Hf substituting for Zr in ZrTa2Si2 [P4/mbm] (1 in 6) was studied in SCAN+rVV10, where its density of states within about 0.4 eV of the Fermi level equals 0.292 states/eV per atom.
Within HSE12s, WMo$_{3}$P$_{6}$SbAs [Cm] is found to have a density of states within about 0.4 eV of the Fermi level of 0.135 states/eV per atom.